Computed values

sodium cadmium gallium fluoride (NaCd2GaF8) [Cmmm] by DFT-HSE06 => calculated band gap 5.97 eV
Zr-Co-Rh compound Zr3Co2Rh [P4/mmm] by DFT-r2SCAN => resistivity–mean free path product along the worst axis 21.4 ×10⁻¹⁶ Ω m², spin polarisation of the current 18 %
praseodymium rhodium germanide (PrRh2Ge2) [I4/mmm] by DFT-r2SCAN => elastic modulus c11 217 GPa, elastic modulus c12 103 GPa, elastic modulus c13 92.6 GPa, elastic modulus c33 178 GPa, elastic modulus c44 80.8 GPa, elastic modulus c66 98.9 GPa
Y6AgGe2S14 [P1] by DFT-r2SCAN => electron DOS mass m_de 9.4 m_e, conduction band effective density of states N_c at room temperature 7.2e+20 cm^-3, energy separation to the next conduction band of the same spin 1.89 eV, effective mass of holes 4.3 m_e, hole DOS effective mass 5.7 m_e, effective density of states at the valence band edge at room temperature 3.4e+20 cm^-3
Sr-Mg-Pd-In compound Sr2MgPd4In3 [P-4m2] by DFT-r2SCAN => average Bader charge of Sr 1.42 e, average Bader charge of Mg 1.43 e, average Bader charge of Pd -1.19 e, average Bader charge of In 0.16 e
potassium thallium bromide (KTl2Br4) [P2/m] by DFT-HSE06 => calculated minimum direct energy gap 0.84 eV, calculated fundamental gap including spin–orbit effects 0.60 eV
Ta-V-Rh compound TaV2Rh [Ama2] by DFT-r2SCAN => calculated fundamental gap including spin–orbit effects 0.00 eV
C20H18O [P-1] by r²SCAN+rVV10 => calculated band gap 2.50 eV
Hf-Rh-Zn compound Hf3Rh4Zn [R-3m] by DFT-r2SCAN => density of states at the Fermi level with spin-orbit coupling 0.79 per eV per atom, SOC-corrected cohesive energy 5.96 eV/atom
Cu5Ag2 [I4/mmm] by DFT-r2SCAN => ω_p 8.58 eV, rms electron group velocity at E_F 11.4 ×10⁵ m/s, resistivity–mean free path product (ρλ) 7.76 ×10⁻¹⁶ Ω m², minimum plasma energy ħω_p 8.10 eV, largest intraband plasma frequency 8.81 eV, figure of merit ρλ along the optimal transport axis 7.20 ×10⁻¹⁶ Ω m²
gold indium telluride (AuInTe) [P3m1] by r²SCAN+rVV10 => density of states at the Fermi level with spin-orbit coupling 0.36 per eV per atom
lanthanum manganese silicide (LaMnSi) [P4/nmm] by DFT-r2SCAN => unscreened Drude plasma frequency ħω_p 1.31 eV, lowest bare plasma energy over all polarisations 1.09 eV, lowest volume plasmon energy E_p 14.04 eV, total solar absorptance of an opaque surface 51 %, visible transmittance T_vis at a film thickness of 10 nm 25 %, width of the hyperbolic region 0.00 eV
Y-Pd-Pt compound YPdPt4 [P-6m2] by DFT-r2SCAN => unscreened Drude plasma frequency ħω_p 5.02 eV, lowest bare plasma energy over all polarisations 4.52 eV, quasi-static Q_LSPR (−ε_1/ε_2) at 633 nm 0.42, total solar absorptance of an opaque surface 33 %, visible transmittance T_vis at a film thickness of 10 nm 21 %, width of the hyperbolic region 0.00 eV
Rh-Ir-Pt compound Rh5IrPt4 [P4/mmm] by DFT-r2SCAN => closest Rh–Ir contact distance 2.67 Å, Pt–Pt nearest-neighbor distance 2.73 Å, Rh–Rh nearest-neighbor distance 2.73 Å
BaCu2GaGe [P4/nmm] by DFT-r2SCAN => volume-normalized absorption cross section of a small nanosphere in water (400–700 nm) 27 μm²/μm³, volume-normalized absorption cross section of a small nanosphere in water (700–1350 nm) 5.5 μm²/μm³
Ba-Ag-In compound Ba6Ag5In [Immm] by DFT-r2SCAN => indium electric field gradient (V_zz) 2.17 ×10²¹ V/m², EFG asymmetry parameter η at the In site 0.14, size of the In NMR quadrupolar coupling C_Q 40.5 MHz, highest In NQR frequency 6.73 MHz
Li2Ti2Pt2GaAl [P-4m2] by DFT-r2SCAN => mean atomic volume 14.2 A^3/atom
Rh-Mo-Ga compound Rh2MoGa [P4/mmm] by DFT-r2SCAN => reflectance at a wavelength of 450 nm 56 %, reflectance at a wavelength of 550 nm 62 %, reflectance at a wavelength of 633 nm 61 %, reflectance at a wavelength of 650 nm 61 %
cesium potassium lutetium antimonide (Cs2KLuSb2) [Ibam] by r²SCAN+rVV10 => energy separation between the two highest valence bands 0.30 eV
ZrCo4Pd [F-43m] by DFT-r2SCAN => Co–Co nearest-neighbor distance 2.40 Å, closest Co–Pd contact distance 2.82 Å, closest Zr–Co contact distance 2.82 Å
bismuth sulfobromide (BiSBr) [Pnma] by r²SCAN+rVV10 => avg. Bader vol. (Bi) 23.1 Å^3, avg. Bader vol. (S) 28.8 Å^3, avg. Bader vol. (Br) 35.1 Å^3
scandium cobalt silicide (ScCo4Si2) [P42/mnm] by DFT-r2SCAN => T_Curie 709 K, T_MF 1140 K, T_CW 1140 K, magnon bandwidth W 786 meV
Ca-Pt-Au-Sn compound Ca2Pt3AuSn4 [P-4m2], 119Sn Mössbauer spectrum by DFT-r2SCAN => ⟨δ⟩ relative to CaSnO3 or SnO2 1.67 mm/s
Rb2NiCrSe4 [Fddd] by r²SCAN+rVV10 => calculated minimum direct energy gap 0.49 eV
TiTa [P4/nmm] by DFT-r2SCAN => average Bader charge of Ti 0.67 e, average Bader charge of Ta -0.67 e
anti-Th3P4-type Y4Sb3 by r²SCAN+rVV10 => g(E_F) 0.62 per eV per atom
HgBeS2 [Pmn21] by DFT-HSE06 => calculated minimum direct energy gap 2.05 eV, calculated fundamental gap including spin–orbit effects 1.98 eV, calculated SOC-corrected minimum direct gap 2.05 eV
sodium yttrium carbonate (NaY(CO3)2) [C2/c] by DFT-r2SCAN => E_f -2.28 eV/atom
PbCdO3 [R-3] by DFT-r2SCAN => valence-band hole effective mass within the ab plane 3.4 m_e, c-axis hole effective mass 2.8 m_e
barium neptunium oxide (Ba3Np2O7) [I4/mmm] by DFT-HSE06 => calculated minimum direct energy gap 3.00 eV
Ba5Ru2O9Br2 [P63/mmc] by DFT-r2SCAN => Pugh ratio (K/G) 2.20, longitudinal sound velocity v_L 3.99 km/s, shear-wave speed c_s 2.12 km/s, mean sound velocity v_m 2.37 km/s, Debye temperature T_D 255 K, glass limit of κ_lat 0.60 W/mK
Mn-Fe-Co compound Mn6FeCo5 [Immm] by DFT-r2SCAN => 3d-projected local density of states at the Fermi level per eV per manganese atom 0.41, 3d-projected local density of states at the Fermi level per eV per iron atom 1.26, 3d-projected local density of states at the Fermi level per eV per cobalt atom 0.44